At the HSE06 hybrid DFT level, Zn₃Te₂Se (#9) shows a calculated least direct gap of 2.23 eV.
According to r2SCAN meta-GGA, CaGa₂GeN₄ (#7) (spin-restricted) has a calculated least direct gap of 2.09 eV.